- wurtzite aluminum nitride (P6<sub>3</sub>mc), Mg at the Al position next to Si at the Al position, charge +1, C1 symmetry: r2SCAN meta-GGA average distance between the defect Si atom and 4 neighboring N atoms 1.772 Å, total spin magnetic moment 1 Bohr magnetons